Computed values

| crystal | symmetry | case | method | remark | result |
|---|---|---|---|---|---|
| HfMnCoRh | F-43m | - | AM05 | - | magnetization M 1.22 μB/atom |
| Pb2Sn2STe3 | P4/mmm | - | r2SCAN meta-GGA | - | reflectance (589 nm) 64.33 %; index of refraction at 589 nm 5.083; 589 nm extinction coefficient 4.472; index of refraction at 193 nm 1.366; 193 nm extinction coefficient 1.338 |
| CoPdZnO4 | Imma | - | PET-OMat-S (machine-learned potential) | - | min. optical phonon freq. at Γ (imag. as negative) 144.9 1/cm |
| InGa7Se5S3 | P3m1 | under 3 GPa | rev-vdW-DF2 | - | harmonic average of the effective mass of holes over crystal directions 0.222 m0 |
| ZnHgSeTe | Pmm2 | - | PET-OMat-S (machine-learned potential) | without LO-TO splitting | highest optical phonon frequency at Γ 168 1/cm |
| laitakarite (Bi4Se3) | - | under biaxial strain of +2% in the (10-10) plane | vdW-DF3-opt1 | - | strain energy Es 3.123 meV atom⁻¹; direction-averaged in-plane stress σip (positive for tension) 0.987 GPa |
| NbVB6 | Cm | - | MACE-MPA-0 (machine-learned potential) | - | mean atomic volume 8.6 A^3/atom |
| In3Al2P3As2 | R3m | under biaxial strain of -3.6% in the (0001) plane | DFT (PBEsol) | - | harmonic average of the effective mass of holes over crystal directions 0.165 m0; strain energy Es 30.15 meV atom⁻¹; direction-averaged in-plane stress σip (positive for tension) -5.721 GPa |